Relaxed structures from a DFT study of these cases:
- C on O's site with added H near the interface of amorphous Al2O3 on amorphous InGaZn4O7
- C on O's site near the interface of amorphous Al2O3 on amorphous InGaZn4O7

They can include metastable forms and reference structures, such as a clean host or a free molecule. Learned potentials proposed many of the starting structures, and made any amorphous part.

A periodic cell (Al52CGa11In11O154Zn44, charge -1, net moment 1 μB), relaxed in HSE06:
273
Lattice="11 0 0 0 11 0 0 0 25.5228" pbc="T T T"
Al 3.62 1.355 0.027
Zn 3.564 4.397 0.04
Zn 0.555 1.341 0.191
O 5.513 3.885 0.168
O 8.562 7.764 0.171
Al 10.691 4.589 0.333
Zn 2.234 6.989 0.375
Zn 10.518 7.915 0.435
Zn 5.086 8.64 0.367
Ga 6.647 0.503 0.496
O 7.004 9.735 0.566
In 7.575 5.828 0.67
O 3.2 8.849 0.77
Zn 8.622 2.294 1.428
O 2.991 5.617 1.424
O 6.005 7.206 1.415
O 3.954 1.87 1.685
O 10.434 1.554 1.828
O 6.867 1.364 2.102
O 7.77 3.978 2.065
O 10.867 4.48 2.116
O 0.863 7.606 2.097
In 7.745 8.453 2.102
In 5.715 3.198 2.262
Zn 4.458 6.527 2.378
O 8.639 6.582 2.545
Zn 1.356 5.707 2.573
Zn 2.362 8.913 2.616
Zn 10.741 10.892 2.807
O 9.533 9.367 2.923
Ga 3.046 0.963 3.036
O 1.684 10.695 2.978
Zn 0.333 2.792 3.153
O 4.869 4.878 3.302
In 8.935 4.826 3.641
Zn 10.484 7.71 3.555
O 3.785 7.915 3.615
O 6.943 9.584 3.615
O 4.396 0.018 3.824
Zn 6.297 0.645 3.848
O 2.177 2.454 3.784
O 5.542 2.546 4.353
O 1.958 5.461 4.439
Zn 5.281 8.937 4.434
In 3.435 3.859 4.634
Ga 8.625 10.011 4.567
O 10.202 3.382 4.684
O 10.257 0.155 4.777
Zn 5.749 5.714 4.836
O 0.898 8.361 4.874
O 9.967 6.276 5.007
Zn 2.592 7.319 5.075
O 7.66 0.421 5.34
O 7.575 5.021 5.282
Zn 0.927 10.286 5.334
O 6.334 7.371 5.549
Zn 4.247 0.474 5.709
In 0.387 4.821 5.732
O 8.926 8.599 5.7
Zn 9.414 1.556 5.92
Ga 8.103 6.861 5.906
O 4.637 4.636 6.079
O 2.401 0.226 6.19
In 6.441 3.209 6.185
O 5.078 9.749 6.18
In 10.698 7.899 6.62
O 1.817 3.59 6.661
O 3.244 7.735 6.837
Zn 6.622 10.818 6.907
O 5.355 1.458 7
Zn 1.538 1.669 7.032
O 8.177 2.441 7.14
Zn 5.35 8.161 7.241
O 0.563 6.142 7.419
O 0.709 9.499 7.402
Zn 2.779 9.588 7.432
O 10.709 1.485 7.568
O 8.775 6.953 7.707
Zn 4.691 5.122 7.964
O 6.256 4.042 8.175
Zn 2.331 6.782 8.219
O 6.754 9.617 8.413
Zn 9.709 2.853 8.545
Ga 1.972 3.836 8.523
O 5.613 6.757 8.512
Zn 4.243 1.185 8.578
Zn 0.049 10.846 8.622
Zn 7.004 2.391 8.834
O 2.559 2.119 8.873
Zn 7.302 5.604 8.889
O 3.832 10.299 8.901
Zn 10.25 5.712 8.975
O 3.117 5.128 9.092
In 8.322 8.526 9.182
O 8.802 4.452 9.334
O 0.408 4.008 9.428
O 9.537 10.125 9.66
O 2.32 7.758 9.821
O 5.701 1.369 9.916
O 8.586 2.018 10.065
Zn 5.716 10.256 10.087
O 1.175 10.964 10.22
O 10.437 7.128 10.273
O 7.536 7.064 10.398
Zn 5.525 7.306 10.364
In 2.848 9.607 10.675
Ga 8.601 0.355 10.82
In 2.152 1.685 10.973
Ga 8.435 3.645 11.137
Ga 1.084 7.255 11.056
O 6.612 3.871 11.242
Zn 3.463 5.08 11.206
O 4.77 8.866 11.225
O 7.269 10.249 11.283
Ga 5.441 2.425 11.418
O 3.727 3.158 11.434
Zn 0.406 4.397 11.407
Zn 10.803 9.938 11.367
O 3.432 0.283 11.816
O 9.597 4.923 11.847
Zn 8.952 6.929 11.76
O 4.904 6.183 11.856
O 1.71 5.77 12.034
O 1.208 8.799 12.038
O 0.743 2.651 12.149
O 9.829 0.381 12.166
O 9.408 8.632 12.65
O 8.508 2.564 12.841
Zn 6.296 5.218 12.769
O 5.735 1.401 12.99
Zn 4.732 7.85 12.966
Zn 7.754 9.58 13.035
Ga 10.227 1.938 13.108
Al 4.165 0.542 13.374
O 7.967 6.232 13.593
Zn 0.02 8.579 13.692
Zn 9.587 5.229 13.814
O 3.014 7.546 13.887
Zn 4.329 3.387 13.967
Al 1.996 6.096 14.05
Ga 7.14 2.401 14.116
O 6.322 8.318 14.116
O 3.278 1.753 14.184
Zn 1.603 2.698 14.172
O 2.692 4.466 14.249
O 0.225 6.677 14.244
C 6.182 4.041 14.342
O 4.222 10.008 14.341
O 0.247 1.247 14.413
O 10.541 3.744 14.414
O 7.244 10.595 14.645
O 1.237 9.63 14.843
Al 2.861 8.937 14.947
Al 7.559 7.302 14.969
Al 5.781 9.765 15.258
Al 0.385 0.01 15.568
O 7.891 1.856 15.803
O 9.019 7.87 15.837
Al 8.142 0.159 16.015
O 1.829 6.034 16.016
O 9.744 10.437 15.997
Al 10.779 3.817 16.125
Al 5.926 4.836 16.095
O 4.358 5.741 16.073
Al 0.198 6.723 16.061
O 4.534 3.273 16.181
Al 2.995 4.457 16.157
O 1.507 3.284 16.276
O 6.879 6.408 16.31
O 5.336 0.186 16.552
O 10.096 5.456 16.605
O 3.171 8.452 16.6
O 6.272 8.894 16.723
Al 9.731 8.969 16.98
O 0.945 0.563 17.056
Al 4.838 1.805 17.093
O 7.396 4.177 17.08
O 0.326 8.195 17.082
O 9.888 2.918 17.272
Al 3.506 6.505 17.445
Al 1.628 2.03 17.541
Al 7.989 2.554 17.508
Al 8.542 5.405 17.57
O 7.733 10.943 17.75
Al 6.424 7.476 17.833
Al 1.916 8.67 17.829
O 3.292 1.546 17.953
O 3.062 4.749 17.961
Al 6.057 10.243 17.973
O 6.168 2.317 18.205
O 5.018 6.593 18.486
O 7.783 6.622 18.63
O 2.414 7.226 18.646
O 9.505 9.425 18.69
O 2.193 10.046 18.853
O 1.107 2.946 18.955
O 8.802 1.887 19.065
Al 10.201 3.088 19.106
O 9.188 4.597 19.128
O 6.019 8.839 19.115
Al 8.931 0.128 19.235
Al 3.313 0.347 19.249
O 5.066 0.116 19.326
Al 2.511 4.191 19.506
Al 5.747 3.096 19.707
O 3.952 3.115 20.119
O 6.452 4.686 20.076
O 1.141 5.308 20.085
Al 5.197 5.929 20.105
Al 10.014 8.504 20.086
Al 8.191 5.633 20.175
O 0.737 8.418 20.192
O 10.675 0.255 20.28
Al 2.029 6.971 20.348
Al 1.177 10.154 20.437
O 9.365 6.99 20.5
Al 5.057 8.64 20.581
O 7.762 10.822 20.572
O 3.574 5.582 20.658
Al 6.1 0.336 20.83
O 2.45 0.422 20.801
O 10.523 3.034 20.951
O 3.33 8.335 20.992
O 5.913 2.057 21.136
O 5.861 7.155 21.216
Al 0.56 4.37 21.425
Al 10.747 1.434 21.672
O 9.517 9.193 21.661
O 5.315 9.991 21.667
Al 4.284 2.627 21.845
O 2.175 3.776 22.047
O 8.36 5.559 22.044
O 1.841 6.648 22.151
Al 9.033 7.303 22.209
Al 8.409 10.499 22.237
O 0.948 10.089 22.381
O 9.241 1.137 22.538
Al 3.28 5.334 22.512
Al 2.353 0.328 22.59
O 3.966 1.153 22.777
O 4.717 4.075 22.825
Al 2.99 8.066 22.756
O 1.071 1.628 22.932
O 6.848 0.323 23.023
O 10.779 4.826 22.965
O 7.636 7.935 23.024
Al 5.979 7.215 23.095
O 4.216 6.819 23.18
Al 8.953 4.591 23.349
O 10.441 7.502 23.288
O 7.556 3.383 23.409
Al 10.618 9.316 23.379
Al 5.078 10.571 23.383
O 3.266 9.848 23.483
Al 7.905 1.664 23.558
Al 0.824 6.363 23.659
Al 1.645 3.272 23.766
O 8.969 9.953 23.903
Al 6.042 4.218 24.009
O 2.274 5.094 24.091
O 5.754 8.868 24.089
O 6.539 5.877 24.227
O 1.943 7.874 24.222
Al 7.702 8.897 24.555
O 3.013 2.745 24.759
Al 2.122 9.578 24.996
O 5.049 0.415 25.082
O 0.391 3.168 25.094
O 9.077 4.747 25.128
O 0.302 9.541 25.089
O 8.023 1.481 25.28
O 0.345 6.158 25.425
O 2.176 0.331 25.468

A periodic cell (Al52CGa11In11O154Zn44, charge -2), relaxed in HSE06:
273
Lattice="11 0 0 0 11 0 0 0 25.5228" pbc="T T T"
Al 3.625 1.363 0.008
Zn 3.567 4.418 0.038
O 8.556 7.757 0.149
Zn 0.556 1.342 0.186
O 5.529 3.908 0.165
Al 10.696 4.591 0.337
Zn 5.079 8.637 0.347
Zn 2.204 7.01 0.404
Zn 10.505 7.919 0.431
Ga 6.65 0.503 0.498
O 7.009 9.737 0.549
In 7.573 5.816 0.668
O 3.204 8.866 0.767
Zn 8.621 2.297 1.448
O 2.979 5.622 1.423
O 5.988 7.201 1.392
O 3.95 1.874 1.672
O 10.427 1.55 1.815
O 6.854 1.354 2.111
O 7.782 3.972 2.096
O 10.876 4.475 2.117
O 0.871 7.603 2.086
In 7.729 8.439 2.077
In 5.727 3.2 2.243
Zn 4.442 6.54 2.368
O 8.617 6.574 2.516
Zn 1.354 5.704 2.604
Zn 2.351 8.927 2.615
Zn 10.734 10.874 2.783
O 9.516 9.361 2.866
O 1.67 10.714 2.877
Ga 3.022 0.968 3.012
Zn 0.309 2.783 3.147
O 4.874 4.881 3.269
Zn 10.477 7.712 3.541
O 3.755 7.918 3.608
O 6.899 9.568 3.573
In 8.946 4.862 3.673
O 4.347 0.034 3.846
O 2.157 2.449 3.779
Zn 6.241 0.642 3.857
O 5.523 2.567 4.334
O 2.01 5.433 4.444
Zn 5.254 8.928 4.439
Ga 8.575 9.993 4.509
In 3.461 3.829 4.597
O 10.2 0.124 4.741
O 10.167 3.324 4.689
Zn 5.71 5.705 4.816
O 10.153 6.199 4.898
O 0.879 8.363 4.871
Zn 2.566 7.318 5.072
O 7.622 0.388 5.313
O 7.578 5.147 5.297
Zn 0.803 10.248 5.407
O 8.886 8.476 5.51
O 6.145 7.387 5.569
Zn 4.146 0.405 5.748
In 0.422 4.759 5.727
Zn 9.37 1.572 5.848
Ga 7.884 6.947 5.977
O 4.625 4.617 6.073
O 2.301 0.172 6.224
In 6.373 3.196 6.191
O 5.097 9.768 6.17
In 10.608 7.778 6.568
O 1.797 3.566 6.711
O 3.156 7.742 6.854
Zn 6.599 10.849 6.92
O 5.275 1.456 6.993
Zn 1.498 1.655 7.07
O 8.091 2.393 7.085
Zn 5.189 8.237 7.315
O 0.527 9.438 7.385
O 10.643 1.468 7.53
O 0.505 6.083 7.46
Zn 2.555 9.538 7.508
O 8.698 7.039 7.685
Zn 4.694 5.141 7.963
O 6.262 4.064 8.156
Zn 2.274 6.738 8.233
O 6.743 9.664 8.447
Zn 9.601 2.811 8.462
O 5.613 6.785 8.494
Zn 4.159 1.079 8.567
Ga 1.961 3.807 8.585
Zn 10.957 10.836 8.616
Zn 6.886 2.367 8.835
O 3.78 10.194 8.838
O 2.511 2.068 8.861
Zn 7.336 5.624 8.881
O 3.12 5.117 9.075
Zn 10.336 5.619 9.092
O 8.822 4.427 9.257
In 8.286 8.557 9.25
O 0.46 3.974 9.587
O 9.528 10.11 9.714
O 2.297 7.746 9.817
O 5.613 1.286 9.889
O 8.516 1.964 9.97
O 1.189 10.921 10.131
Zn 5.792 10.271 10.156
O 7.562 7.043 10.419
O 10.466 6.979 10.443
Zn 5.544 7.298 10.355
In 2.866 9.601 10.673
Ga 8.674 0.41 10.937
In 2.011 1.676 10.968
Ga 8.357 3.541 11.052
O 6.527 3.765 11.081
Ga 1.137 7.242 11.127
Zn 3.413 5.027 11.21
O 4.813 8.884 11.219
O 3.648 3.111 11.345
Ga 5.334 2.362 11.377
Zn 10.829 9.895 11.376
O 7.335 10.289 11.356
Zn 0.283 4.471 11.604
O 3.324 0.295 11.847
O 4.865 6.173 11.804
O 9.403 4.746 11.927
Zn 8.993 6.88 11.902
O 10.107 0.535 12.035
O 1.743 5.761 12.1
O 1.291 8.81 12.055
O 0.807 2.743 12.281
O 9.507 8.761 12.619
O 8.41 2.269 12.721
Zn 6.137 5.075 12.662
O 5.689 1.336 12.926
Zn 4.81 7.848 12.965
Zn 7.786 9.538 13.077
Ga 10.226 2.03 13.186
Al 4.128 0.531 13.37
O 8.104 6.463 13.594
Zn 0.07 8.593 13.723
Zn 8.537 4.608 13.888
O 3.126 7.558 13.905
Ga 7.086 2.243 14.069
Zn 1.737 2.686 14.142
Al 2.095 6.121 14.064
O 6.347 8.378 14.13
Zn 4.531 3.363 14.169
O 3.39 1.767 14.278
C 6.451 4.064 14.268
O 2.788 4.475 14.275
O 0.421 6.787 14.313
O 4.239 10.027 14.346
O 10.155 3.673 14.397
O 0.307 1.315 14.453
O 7.261 10.649 14.651
O 1.297 9.686 14.856
Al 7.607 7.369 14.991
Al 2.898 8.95 14.951
Al 5.791 9.805 15.262
Al 0.437 0.055 15.58
O 7.873 1.849 15.829
O 8.98 7.982 15.912
Al 8.176 0.164 16.038
Al 10.692 3.809 16.037
Al 5.997 4.819 16.042
O 9.796 10.489 16.016
O 4.437 5.731 16.079
O 1.952 6.056 16.097
Al 0.298 6.707 16.077
O 1.457 3.336 16.221
O 4.555 3.283 16.241
Al 3.032 4.463 16.173
O 6.95 6.407 16.307
O 5.347 0.201 16.566
O 10.131 5.477 16.588
O 3.208 8.475 16.607
O 6.243 8.898 16.72
Al 9.794 9.016 17.001
O 0.973 0.597 17.082
Al 4.852 1.812 17.125
O 7.422 4.187 17.089
O 0.367 8.201 17.092
O 9.895 2.925 17.268
Al 3.516 6.51 17.416
Al 1.626 2.093 17.514
Al 8.006 2.566 17.509
Al 8.555 5.451 17.537
Al 6.439 7.483 17.822
Al 1.953 8.681 17.83
O 7.75 10.919 17.765
O 3.288 1.58 17.959
O 3.101 4.742 17.976
Al 6.064 10.242 17.97
O 6.193 2.316 18.231
O 5.026 6.621 18.484
O 7.789 6.636 18.638
O 2.445 7.238 18.651
O 9.561 9.458 18.711
O 1.117 2.98 18.949
O 2.2 10.055 18.865
O 8.823 1.897 19.068
Al 10.216 3.114 19.088
O 9.208 4.622 19.112
O 6.048 8.855 19.125
Al 8.949 0.141 19.242
Al 3.303 0.374 19.243
O 5.059 0.125 19.316
Al 2.527 4.203 19.512
Al 5.759 3.108 19.718
O 3.964 3.116 20.132
O 6.462 4.697 20.081
O 1.157 5.327 20.088
Al 5.208 5.942 20.09
Al 10.04 8.515 20.097
Al 8.207 5.644 20.159
O 0.76 8.426 20.218
O 10.694 0.271 20.301
Al 2.05 6.984 20.348
Al 1.191 10.167 20.447
O 9.381 7.004 20.5
Al 5.072 8.649 20.578
O 7.776 10.839 20.579
O 3.591 5.587 20.661
Al 6.106 0.341 20.802
O 2.463 0.433 20.812
O 10.53 3.054 20.946
O 3.35 8.341 21
O 5.924 2.056 21.144
O 5.87 7.162 21.214
Al 0.568 4.386 21.42
Al 10.752 1.458 21.673
O 9.533 9.207 21.667
O 5.332 10.006 21.66
Al 4.296 2.626 21.851
O 2.181 3.788 22.044
O 8.376 5.565 22.038
O 1.857 6.655 22.153
Al 9.044 7.308 22.206
Al 8.42 10.512 22.242
O 0.964 10.096 22.399
O 9.251 1.152 22.549
Al 3.289 5.339 22.509
Al 2.359 0.337 22.602
O 3.974 1.159 22.792
O 4.724 4.077 22.827
Al 3.006 8.067 22.76
O 1.077 1.645 22.93
O 6.864 0.322 23.047
O 10.788 4.833 22.966
O 7.646 7.948 23.009
Al 5.991 7.219 23.084
O 4.229 6.817 23.184
Al 8.962 4.598 23.347
O 10.452 7.507 23.285
O 7.564 3.388 23.405
Al 10.627 9.322 23.379
Al 5.091 10.577 23.378
O 3.285 9.844 23.479
Al 7.912 1.671 23.569
Al 0.837 6.37 23.66
Al 1.651 3.285 23.764
O 8.982 9.96 23.907
Al 6.052 4.227 24
O 2.279 5.102 24.089
O 5.762 8.868 24.078
O 6.56 5.881 24.211
O 1.954 7.875 24.227
Al 7.705 8.903 24.543
O 3.028 2.764 24.754
Al 2.128 9.581 24.986
O 5.054 0.417 25.082
O 0.403 3.174 25.095
O 9.081 4.738 25.13
O 0.308 9.54 25.093
O 8.02 1.498 25.293
O 2.178 0.346 25.413
O 0.339 6.162 25.42

A periodic cell (Al52Ga11In11O155Zn44), relaxed in r2SCAN:
273
Lattice="11 0 0 0 11 0 0 0 25.5228" pbc="T T T"
Al 3.685 1.353 0.084
Zn 3.656 4.443 0.129
Zn 0.615 1.369 0.248
O 5.608 3.97 0.196
O 8.589 7.737 0.179
Al 10.737 4.613 0.404
Zn 2.237 7.009 0.437
Zn 5.116 8.635 0.392
Ga 6.666 0.484 0.556
Zn 10.518 7.915 0.582
O 7.018 9.711 0.594
In 7.547 5.766 0.718
O 3.232 8.868 0.796
O 5.985 7.19 1.428
Zn 8.628 2.295 1.479
O 2.992 5.631 1.475
O 3.989 1.849 1.739
O 10.441 1.547 1.815
O 6.87 1.353 2.147
O 7.753 3.948 2.101
In 7.744 8.402 2.145
O 10.879 4.48 2.182
O 0.892 7.609 2.163
In 5.706 3.194 2.338
Zn 4.459 6.534 2.443
O 8.638 6.535 2.542
Zn 2.402 8.913 2.637
Zn 1.381 5.682 2.664
Zn 10.679 10.865 2.745
O 9.558 9.287 2.948
O 1.673 10.68 3.017
Ga 3.057 0.973 3.098
Zn 0.341 2.765 3.197
O 4.81 4.856 3.345
O 6.962 9.579 3.638
In 8.95 4.802 3.664
Zn 10.534 7.682 3.654
O 3.775 7.929 3.671
Zn 6.294 0.628 3.874
O 2.156 2.421 3.859
O 4.383 10.973 3.881
O 5.459 2.507 4.426
Zn 5.262 9.015 4.424
O 1.915 5.457 4.535
Ga 8.653 9.981 4.604
O 10.282 0.122 4.735
O 10.162 3.312 4.723
In 3.404 3.847 4.804
Zn 5.73 5.743 4.783
O 0.871 8.398 5.013
Zn 1.061 10.354 5.046
O 9.923 6.315 5.09
Zn 2.534 7.292 5.09
O 7.704 0.465 5.272
O 7.545 5.017 5.274
O 6.301 7.389 5.513
Zn 9.404 1.62 5.75
Zn 4.27 0.535 5.769
In 0.322 4.79 5.844
Ga 8.069 6.846 5.934
O 8.858 8.643 5.873
O 2.382 0.178 6.214
In 6.443 3.292 6.176
O 4.713 4.726 6.174
O 5.208 9.842 6.232
O 1.887 3.602 6.72
O 3.241 7.698 6.848
In 10.64 7.928 6.766
Zn 6.742 10.964 6.896
Zn 1.536 1.682 7.048
Zn 5.185 8.113 7.03
O 5.354 1.552 7.102
O 8.093 2.346 7.105
Zn 2.741 9.571 7.38
O 10.683 1.367 7.478
O 0.509 6.103 7.586
O 8.522 6.825 7.783
O 0.871 9.159 7.849
Zn 4.953 5.364 8.011
O 6.406 4.137 8.26
Zn 2.236 6.842 8.253
Zn 9.552 2.581 8.415
Zn 10.947 10.717 8.447
Zn 4.19 1.104 8.581
Ga 2.196 3.9 8.565
O 5.672 7.214 8.648
O 7.005 10.267 8.656
Zn 6.8 2.272 8.768
O 2.583 2.103 8.853
Zn 7.693 5.381 8.945
O 3.788 10.224 8.901
O 3.339 5.241 9.079
Zn 10.59 5.418 9.216
In 7.672 8.275 9.171
O 9.472 9.665 9.415
O 9.138 4.136 9.456
O 8.443 1.707 9.945
O 0.936 4.048 9.906
O 5.573 1.336 10.033
O 2.494 7.645 10.003
O 0.939 0.056 10.161
Zn 4.58 7.414 10.212
Zn 5.476 10.279 10.174
Ga 8.259 10.895 10.177
O 10.556 6.854 10.526
O 7.601 6.638 10.565
In 2.599 9.742 10.612
In 1.917 1.871 10.88
Zn 10.67 9.705 10.946
Ga 8.409 3.305 11.113
O 7.166 9.694 11.078
O 6.598 3.766 11.189
Zn 3.33 5.059 11.224
Ga 1.195 7.173 11.23
O 4.492 9.003 11.339
Ga 5.278 2.477 11.437
O 3.595 3.206 11.576
O 3.251 0.418 11.654
Zn 0.203 4.411 11.839
O 4.756 6.239 11.818
Zn 9.099 6.772 11.823
Zn 6.553 5.601 11.938
O 9.274 4.747 12.046
O 0.976 8.82 12.023
O 9.434 10.742 12.02
O 0.361 2.466 12.131
O 1.691 5.714 12.231
O 8.446 2.155 12.704
Ga 10.066 1.28 12.781
Zn 7.827 9.615 12.85
Zn 4.737 7.925 12.956
O 5.355 1.518 13.114
Al 3.781 0.547 13.297
O 8.942 8.077 13.365
Zn 10.886 8.566 13.7
O 6.92 3.53 13.922
Zn 8.664 4.484 13.902
O 7.231 5.991 13.918
O 3.022 7.594 13.88
O 2.675 1.618 14.022
Ga 7.121 1.683 13.979
Zn 3.962 3.123 14.055
Al 2.003 6.135 14.113
Zn 1.103 2.744 14.191
O 6.249 8.424 14.163
O 2.469 4.412 14.311
O 0.351 6.819 14.347
O 4.115 10.108 14.315
O 7.156 10.806 14.339
O 10.755 1.21 14.436
O 10.387 4.035 14.485
O 5.754 3.971 14.65
Al 7.808 7.499 14.808
O 1.164 9.701 14.789
Al 2.792 8.993 14.92
Al 5.732 9.885 15.131
Al 5.874 5.665 15.202
Al 0.226 10.996 15.552
O 7.818 1.653 15.792
O 4.305 5.712 15.902
O 9.232 7.584 16.014
O 9.607 10.279 15.984
O 3.902 2.961 16.05
Al 2.802 4.389 16.143
O 1.928 6.126 16.11
Al 0.238 6.805 16.117
Al 7.964 10.905 16.059
Al 10.501 3.952 16.175
O 6.769 6.772 16.212
O 1.149 3.273 16.355
O 6.904 9.423 16.512
O 5.291 0.242 16.559
O 3.253 8.566 16.567
O 8.795 3.762 16.923
O 0.761 0.597 17.049
Al 9.778 8.889 17.04
Al 4.693 1.854 17.066
O 10.506 5.508 17.056
O 0.432 8.303 17.137
Al 3.473 6.445 17.362
Al 1.591 2 17.533
Al 7.918 2.239 17.475
Al 2.026 8.712 17.834
O 7.721 0.321 17.914
O 3.061 4.709 17.926
Al 8.971 5.275 17.854
Al 6.498 7.356 17.856
O 3.234 1.512 18.048
O 6.156 2.602 18.032
Al 6.136 10.386 17.969
O 5.034 6.53 18.42
O 7.812 6.377 18.56
O 2.484 7.24 18.642
O 9.265 1.937 18.744
O 9.464 9.46 18.7
O 6.006 8.83 18.886
O 2.241 10.069 18.896
O 1.099 2.938 18.974
Al 9.105 0.207 19.262
Al 3.371 0.351 19.338
O 5.158 0.178 19.356
O 9.31 4.522 19.444
Al 10.38 3.093 19.476
Al 2.529 4.207 19.499
Al 5.721 3.161 19.662
O 3.956 3.13 20.105
O 6.463 4.711 20.107
O 1.151 5.271 20.134
Al 5.191 5.949 20.078
Al 10.019 8.545 20.105
O 0.747 8.422 20.238
O 10.736 0.282 20.308
Al 8.155 5.615 20.299
Al 2.066 6.978 20.351
O 9.24 7.073 20.465
Al 5.098 8.677 20.501
Al 1.218 10.158 20.473
O 3.583 5.596 20.642
O 7.882 10.98 20.572
O 2.485 0.423 20.87
Al 6.203 0.409 20.929
O 3.372 8.366 20.975
O 5.973 2.141 21.076
O 5.926 7.199 21.117
O 10.692 2.957 21.197
Al 0.678 4.39 21.569
O 5.411 9.979 21.628
O 9.538 9.232 21.668
Al 10.903 1.303 21.872
Al 4.329 2.673 21.852
O 2.288 3.776 22.119
O 8.431 5.592 22.107
O 1.889 6.654 22.162
Al 9.069 7.35 22.224
Al 8.46 10.528 22.264
O 0.885 10.24 22.427
O 9.326 1.129 22.628
Al 3.349 5.353 22.551
Al 2.443 0.358 22.666
O 4.083 1.161 22.743
O 4.796 4.119 22.805
Al 3.046 8.08 22.76
O 6.88 0.387 22.945
O 10.836 4.89 23.034
O 7.662 7.992 23.004
O 1.216 1.654 23.083
O 4.285 6.847 23.126
Al 6.031 7.251 23.08
O 10.493 7.546 23.275
O 7.617 3.401 23.414
Al 9.015 4.616 23.42
Al 5.131 10.569 23.386
Al 10.636 9.347 23.471
O 3.296 9.865 23.462
Al 7.959 1.687 23.605
Al 0.868 6.41 23.708
Al 1.779 3.299 23.879
O 8.979 9.967 23.941
Al 6.099 4.251 24.015
O 2.36 5.133 24.136
O 5.774 8.89 24.089
O 6.596 5.914 24.189
O 2.001 7.896 24.233
Al 7.735 8.883 24.597
O 3.187 2.778 24.793
Al 2.154 9.587 25.039
O 5.094 0.411 25.08
O 0.516 3.218 25.174
O 9.122 4.725 25.186
O 0.335 9.533 25.155
O 8.024 1.471 25.314
O 2.231 0.349 25.463
O 0.374 6.193 25.461
